an O vacancy with added 2 H near the interface of orthorhombic HfO2(100) on amorphous SiO2, 0.3 Å into the orthorhombic HfO2 from interface 1 / HSE (remark: one site in one model; a metastable level; the passivant doesn't stay bonded at the defect; includes a wider rearrangement of the stack; its depth differs with its charge; this method missed its lab check) / defect charge transition energy (+4/+3) above the valence band edge of orthorhombic HfO2: 4.28 eV / defect charge transition energy (+3/+2) above the valence band edge of orthorhombic HfO2: 1.69 eV